According to PBEsol, hexagonal diamond Si (under uniaxial strain of -1% in the [0001] direction) has a calculated direct band gap of 0.864 eV. When unstrained Si (diamond, Fd-3m) is measured, the smallest direct gap is 3.35 eV (0 K, at zone centre).
At the PBEsol level, tetragonal ScAl5N6 [P-4m2] shows a calculated direct band gap of 2.702 eV.
At the TASK level, monoclinic YBS3 [C2/m] shows a calculated direct band gap of 2.748 eV.
According to revPBE0, rhombohedral SrPdH6 [R-3m] (under uniaxial strain of -1.5% in the [0001] direction) has a calculated direct band gap of 4.212 eV.